DFT results

beta-carborundum, cobalt in an interstitial position (Coᵢ), charge -1, no free-carrier scattering by HSE06 (partly with r2SCAN force constants) + T-matrix and Boltzmann transport (remark: the same calculation in r2SCAN missed its lab check on dopants that give free carriers; the defect's scattering is probably a little low; may not be converged in the phonon mesh) => defect density required to reduce the lattice thermal conductivity by 10% at room temperature 2.9e+18 cm^-3, defect density required to reduce the lattice thermal conductivity by 50% at room temperature 6.8e+19 cm^-3
wurtzite zinc monoxide, chromium incorporated on the zinc sublattice (Cr_Zn), charge +2, 2 unpaired electrons, no free-carrier scattering, averaged over directions by PBEsol (partly with r2SCAN force constants) + T-matrix and Boltzmann transport (remark: the same calculation in r2SCAN missed its lab check on dopants that give free carriers; the defect's scattering is probably a little low; leaves out scattering by the defect's spin or reorientation) => defect density required to reduce the lattice thermal conductivity by 10% at room temperature 3.2e+19 cm^-3, defect density required to reduce the lattice thermal conductivity by 50% at room temperature 4.7e+20 cm^-3